Simulation summary

According to r²SCAN+rVV10, FeI₄Sc₄ [Ibam, no. 72] has a chain–chain binding energy E_bind of 191 meV/Å and a dispersion-uncorrected chain binding energy E_b of 30 meV/Å.
According to r²SCAN+rVV10, RuBi4I2 [I4/m] has a chain–chain binding energy E_bind of 352 meV/Å.
At the r²SCAN+rVV10 level, alpha-beryllium chloride [Ibam, no. 72] shows a chain–chain binding energy E_bind of 85 meV/Å and a dispersion-uncorrected chain binding energy E_b of 21 meV/Å.